Simulation summary

compound	space group	case	functional	result
MoNiAg$_2$Al$_6$	#38	pressure: 3 GPa	r²SCAN+SOC	density of states within about 0.2 eV of the Fermi energy 0.282 states/eV per atom
Nb2CoZn	P4/mmm	-	r²SCAN+rVV10	density of states within about 0.2 eV of the Fermi energy 0.752 states/eV per atom; average Fermi velocity 3.289 10⁵ m/s
hcp gallium	#194	-	LDA	density of states within about 0.2 eV of the Fermi energy 0.385 states/eV per atom; average Fermi velocity 15.75 10⁵ m/s
ScNbRuIn	#99	under uniaxial strain of +1.6% in the [100] direction, other dimensions fixed	r²SCAN	density of states within about 0.2 eV of the Fermi energy 0.770 states/eV per atom; average Fermi velocity 2.441 10⁵ m/s; energy difference ΔE with respect to the unstrained lattice 3.378 meV/atom; axial stress under uniaxial loading (tensile positive) 3.804 GPa
Ca$_2$ScAuS$_6$	#225	-	LDA	density of states within about 0.2 eV of the Fermi energy 0.590 states/eV per atom
Al$_3$BN$_3$P	#8	-	PBEsol	density of states within about 0.2 eV of the Fermi energy 0.045 states/eV per atom
ordered Hf$_{0.5}$Zr$_{0.5}$	#187	ε$_{biax}$ = +3% in the (0001) plane, all other strains zero	PBEsol	density of states within about 0.2 eV of the Fermi energy 0.967 states/eV per atom; average Fermi velocity 3.074 10⁵ m/s; energy difference ΔE with respect to the unstrained lattice 27.51 meV/atom; ⟨σ$_∥$⟩ (tension positive) 6.387 GPa
KZr3O6	Cm	-	LDA	density of states within about 0.2 eV of the Fermi energy 0.478 states/eV per atom